Calculated properties

Q: What does HSE06-D3(BJ)//r2SCAN+rVV10 give for the reaction O-H* + O-Al(OMe)2* → (O)2Al(OMe)* + MeOH (later ligand exchange; following O-H* + Al(OMe)3 → O-Al(OMe)2* + MeOH; the grafted Al is bonded to one O and two OH of the surface) on α-Al2O3(0001) hydroxylated to 15.3 bridging OH/nm² (1.37 nm² supercell)?
A: The calculated E_gap (thin slab, incl. surface states, before reaction) is 5.64 eV, the E_HOMO − E_vac of the slab before the reaction step is -6.54 eV, the energy of the slab's lowest unoccupied state relative to the vacuum level before reaction is -0.90 eV, the calculated E_LUMO − E_HOMO of the thin slab in the TS configuration (surface states counted) is 5.65 eV, the calculated thin-slab band gap including surface states after the reaction and removal of any gaseous product is 5.74 eV and the position of the slab's highest filled level on the vacuum scale following the reaction and release of any volatile product is -6.62 eV.

Task: estimate the r2SCAN ΔSCF on r2SCAN+rVV10 geometries result for a surface O atom (bonded to H and 2 La, and to Hf of the adsorbate; 0.2 Å above the adsorbate-free surface's top heavy atom) beside the adsorbed product of the step O-Hf(NEtMe)3* + H2O → O-Hf(NEtMe)2(OH)* + HNEtMe (earlier: Hf(NEtMe)4 binds at O-H and loses NEtMe as HNEtMe) on hexagonal La2O3(0001) hydroxylated to 10.0 OH groups/nm² (adsorption density 0.83 nm⁻²) (remark: its lab check passed, but had no case like this; one of several forms of this termination; the surface is metastable, as it has a lower form; the product may have lower forms; a little less sure, as it converged slowly).
Answer: O 1s binding energy (referenced to the vacuum level of the adsorbate-free surface, calibrated to one measured line) 535.10 eV

Task: estimate the rev-vdW-DF2 result for N2 on MeCp-covered Ir(111) (MeCp coverage 1.9 nm⁻²) (surface cell area 1.61 nm²).
Answer: total net Bader charge summed over the adsorbate atoms -0.27 e, change in surface work function after adsorption 0.06 eV and wavenumber of the stiffest harmonic adsorbate mode 2093 1/cm

Task: estimate the DFT (r2SCAN) result for substitutional Sn on the Ta site in amorphous Ta4N (averaged over sites) (remark: not checked against measurements; a learned potential made the glass; other atoms move most in some hops; some hops don't start from their lowest state; only 2 sites gave a value; sites were chosen for an easy hop of the host's atom).
Answer: vacancy-mediated migration barrier into an adjacent Ta vacancy 1.07 eV

Q: What does r2SCAN ΔSCF give for a Zn atom (with a share of the trapped electrons; neighbours O at 1.98, 2.08 and 2.16 Å; nearest metal Zn at 2.58 Å; 1.58 Å from the defect) at an O vacancy with one H 2.2 Å away (charge -1; as H on metal; the missing O was bonded to 4 Zn; the metals nearest to the vacant site are Zn at 1.6 Å, Zn at 1.6 Å, Zn at 1.9 Å, Zn at 2.3 Å and Zn at 3.4 Å) in amorphous indium-zinc oxide (1:5 In:Zn) (remark: not checked against measurements; a learned potential made the glass; it may ionize in a larger cell; metals trap two of the electrons, and in HSE06 such forms are almost never as stable as charge +1; without the cell's charged background, about 0.2 eV higher per unit of positive charge)?
A: The Zn 2p core-level binding energy shift relative to the Zn average in the defect-free film is 0.25 eV.

Task: estimate the transition-state theory on HSE06-D3(BJ)//r2SCAN+rVV10 result for the reaction O-H* + WF6 → O-WF5* + HF (first ligand exchange) on OH-terminated β-Ga2O3(010) with 5.8 terminal OH/nm² plus 5.8 bridging OH/nm² (1.37 nm² surface cell) (remark: r2SCAN+rVV10 missed its lab check on barriers; a higher saddle may lie on the way; a lower path may exist).
Answer: log10(rate/s⁻¹) per free site from the gas at 1 Torr, 300 °C 4.4 and log10(rate/s⁻¹) per free site from the gas at 1 Torr, 400 °C 3.8

Q: What does HISS + one-dimensional multiphonon theory with HSE06 coupling give for the Au_In defect in bixbyite In2O3 (In sublattice position coordinated by 6 O atoms, mean separation 2.18 Å, total spin magnetization 0 μB (charge state +2), 1 μB (charge state +1)) (remark: one charge is never the lowest (negative U); the carrier changes its orbital on the way; from an extrapolated curve; other routes probably dominate; such values missed their lab check badly, and real capture can be far faster)?
A: The electron-capture cross section of the +2 charge state at 300 K, direct multiphonon process is 6.1e-15 cm².

Task: estimate the DFT (PBEsol) result for Sb diffusion in the fcc Rh matrix, away from grain boundaries (remark: the same calculation in r2SCAN missed its lab check).
Answer: E_m of the substitutional Sb–Rh vacancy pair 2.10 eV

Task: estimate the rev-vdW-DF2 result for the reaction Mo2N(s) + NH3(g) → 2 MoN(s) + 3/2 H2(g) (remark: not checked against measurements).
Answer: electronic energy of reaction -0.30 eV, Gibbs reaction energy at 200 °C, all gases at 1 bar each -0.66 eV, Gibbs reaction energy at 300 °C, all gases at 1 bar each -0.67 eV and Gibbs reaction energy at 400 °C, all gases at 1 bar each -0.69 eV

Task: estimate the HSE06 on r2SCAN geometries result for an O atom (bonded to 1 In, 1 Ga and 2 Zn; 3.01 Å from the defect) at an O vacancy with one H 4.8 Å away (charge -1; as H on metal; the missing O was bonded to 1 In and 2 Zn; the metals nearest to the vacant site are In at 1.4 Å, Zn at 2.0 Å, Zn at 2.5 Å, Zn at 3.1 Å and Zn at 3.3 Å) in non-crystalline In–Ga–Zn oxide with [In]:[Ga]:[Zn] = 1:1:2 (remark: such values missed their lab check; a learned potential made the glass; metals trap two of the electrons, and in HSE06 such forms are almost never as stable as charge +1).
Answer: electric quadrupole coupling constant C_Q of the O-17 nucleus -2.76 MHz

Task: estimate the harmonic transition-state theory on RPBE//rev-vdW-DF2 result for the reaction Ru(C2H5)Cp(CO)2* → Ru(cyclo[CCHCHCHCH])(C2H5)(CO)2* + H* on Ru(10-15) precovered with 1.8 (Cp) per nm² (1.69 nm² cell) (remark: may be too fast, as any rise to the separated fragments isn't counted).
Answer: log10 of the forward rate constant in s⁻¹ at 200 °C 2.2, log10 of the forward rate constant in s⁻¹ at 300 °C 3.8, log10 of the forward rate constant in s⁻¹ at 400 °C 4.9 and log₁₀ of the reaction probability per gas-surface collision at 300 °C, without blocking by the layer -10.6

Q: What does DFT (r2SCAN) give for an α-In2Se3-type monolayer of AlGaS2Se (S-Al-Se-Ga-S from the bottom) (the polar form is the one with its fourfold metal below, in a form with sixfold metals and the middle anion off-centre, on the polar form's lattice) (remark: not checked against measurements)?
A: The total energy minus that of the polar structure is -32.45 meV per 5-atom cell.

Q: What does PBE0-D3(BJ)//ωB97X-D3(BJ) give for the reactant complex of the gas-phase protolysis Nb(CH3)3Cl2 + N2H4 → Nb(NH2NH)(CH3)3Cl + HCl (singlet) (remark: not checked against measurements)?
A: The relative enthalpy at 298 K (vs. separated reactants) is -56.3 kJ mol⁻¹.

Q: What does LAK with a full core hole on r2SCAN geometries give for an O atom (neighbours In at 2.05 Å (which has 5 O), In at 2.10 Å (5 O), In at 2.15 Å (5 O)) in amorphous-phase InGaZnO4 (quenched sample no. 4, free of defects, convolved with a 1 eV broadening function, energies calibrated on the observed peak of ZnO) (remark: such values missed their lab check; a learned potential made the glass)?
A: The energy position of peak 5 of 5 in the O K-edge X-ray absorption near-edge structure is 543.7 eV.

Task: estimate the DD-PBE0 on HSE06 geometries result for a nearest-neighbor H_i–As_Ga pair in ZB GaAs (charge 0, spin 1/2, about C3v symmetry, nucleus: Ga with 4 As at 2.44 to 2.46 Å and 1 H at 2.62 Å, 2.46 Å from the atom with the most spin, mean of 3 alike) (remark: this charge is never the stable one; the isotropic part lacks core polarization).
Answer: gallium-69 contact hyperfine constant -21.2 MHz and Ga-69 dipolar hyperfine constant A_dip (A∥ = A_iso + 2A_dip) -0.23 MHz

Task: estimate the ωB97M-V/SMD//B3LYP-D4 result for the intermediate on the aqueous pathway for Si–N bond cleavage by H3PO4 plus H3O⁺ in the Si(CH2SiH3)(OH)2–NHSiH3 cluster representing SiCN (3 further explicit waters, etchant at 1 mol/L, its parts already together, associative path; at this point: adduct).
Answer: Si-N Wiberg bond order (bond to the leaving group) 0.41, IAO atomic charge at the Si centre 1.74 e and net atomic charge of the leaving N from IAO population analysis -0.93 e

Q: What does rev-vdW-DF2//r2SCAN+rVV10 give for the etch step (*O)2SiF2 + HF(g) → (*O)SiF3 + *OH (HF breaking the Si-O back bond; once the site has reacted with 1 HF) on α-quartz SiO2(10-10) at 7.6 vicinal silanol groups/nm² (1.31 nm² surface cell) (remark: not checked against measurements)?
A: The E_ads = E(surface + reactant) − E(surface) − E(reactant) is -0.72 eV, the energy of the product state with respect to the non-interacting reactants is -0.31 eV and the reaction energy from separated reactants to product at the most favorable site found is -0.56 eV.

Task: estimate the DD-r2SCAN result for Mg on Sc's site next to N on O's site in cubic Sc2O3 (Ia-3) (in its lowest form at each charge) (remark: the supercell may bias an open shell's anisotropy; not checked against measurements).
Answer: lowest (most negative or least positive) strain derivative of the formation energy among defect orientations, (001) biaxial tension, charge state +1, Fermi level at the valence band maximum -60 meV/%, max. slope of formation energy vs. (001) biaxial tensile strain across orientational variants of the defect, q = +1, E_F = VBM 71 meV/%, strain derivative of the defect formation energy for uniaxial stress along [110] (tensile strain positive), charge state +1, E_F at the VBM, minimum over defect orientations -34 meV/% and upper limit over orientations of the formation energy vs. tensile strain slope, uniaxial stress along [110], charge +1, Fermi energy at the valence band edge 84 meV/%

Q: What does ωB97M-V/C-PCM//B3LYP-D4 give for the Sn-O hydrolysis step in acidic wet etching of SnO2 (modeled by the Sn(OH)F2-OSn(OH)3 cluster) with aqueous H3O⁺ (hydrolytic pathway, 1 M etchant, 3 added explicit waters) (remark: this method missed its lab check; the change with temperature is unreliable; the metal has fewer neighbors than in many solids, so may react far more easily than its film; the metal may hold too few waters; ωB97M-V's barriers on metals are below measured ones; forms with a further bridge, which can be much lower, were left out)?
A: The log10 of the pseudo-first-order Eyring rate constant per bond in s⁻¹ at 80 °C and 1 mol/L etchant is 2.9 and the log10 of the pseudo-first-order Eyring rate constant per bond in s⁻¹ at 160 °C and 1 mol/L etchant is 4.6.

Q: What does r2SCAN+rVV10 give for a neutral In atom on Si's site in H-terminated Si(001)-(2×1) (2.36 nm² supercell)?
A: The Hirshfeld charge of the In atom (in the sixth atomic layer) is 0.09 e, the Hirshfeld charge of the In atom (in the ninth atomic layer) is 0.09 e and the Hirshfeld charge of the In atom (in the top atomic layer, without that site's H) is 0.22 e.

Task: estimate the TASK result for LiIr3 (Imm2) (remark: not checked against measurements).
Answer: total Fermi surface area, summed over both spins 39.6 Å⁻², mean Fermi velocity v_F 6.67 ×10⁵ m/s and density of states at the Fermi level 0.583 states/(eV atom)

Task: estimate the r2SCAN+rVV10 result for antipolar orthorhombic Pbca ZrO2 with cation fractions of 3.12% calcium and 6.25% niobium (fully relaxed, single Zr29Nb2CaO64 SQS).
Answer: effective coordination number (ECN) of Nb 6.6, mean bond length of niobium atoms 2.049 Å, effective coordination number (ECN) of Zr 6.8, mean bond length of zirconium atoms 2.148 Å, effective coordination number (ECN) of Ca 6.8 and mean bond length of calcium atoms 2.305 Å

Q: What does r2SCAN+rVV10 give for the band of the C-H stretch of CH2 bonded to C and N (the 2nd highest in wavenumber of 4 such; 3 modes per cell) at the reacting site after the step Si-H* + Hf(NEt2)4 → Si-Hf(NEt2)3* + HNEt2 on H-passivated Si(100)-2×1 surface made up of H–Si–Si–H dimers (cell area 1.2 nm²) (remark: the product may have lower forms)?
A: The mean bond distance of the stretching bonds is 1.102 Å and the Cartesian IFC between the bonded atoms in the bond direction is 27.0 eV/Å².

Task: estimate the binary-encounter-Bethe (BEB) theory on G0W0 levels//ωB97X-D3(BJ) result for gaseous GaBr3 (name: gallium tribromide) (remark: not checked against measurements).
Answer: k_iz (Maxwellian, T_e = 2 eV) 4e-16 m³/s, k_iz (Maxwellian, T_e = 3 eV) 3.6e-15 m³/s, k_iz (Maxwellian, T_e = 5 eV) 2.4e-14 m³/s and k_iz (Maxwellian, T_e = 10 eV) 1.2e-13 m³/s